DFT results

DFT (r2SCAN) predicts that the hexagonal RuV3Zr2 (10-10) surface (P6_3/mmc) (4.5-Å-thick slab) has a work function Φ of 3.43 eV.

hybrid DFT (HSE06) gives the tetragonal CaCuRuSi2 (100) surface (I-4m2) (6.0-Å-thick slab) a work function Φ of 3.94 eV.

DFT-PBEsol predicts that the tetragonal Ca4MgSr (110) surface (P4/mmm) (8.5-Å-thick slab) has a work function Φ of 2.83 eV.

DFT (r2SCAN) gives a film with its surfaces parallel to the (100) planes of FeScSi (~10 Å thick, indexed on the ordered crystal's axes, outermost Fe replaced by Ni) (remark: doubtful) a work function Φ of 4.07 eV.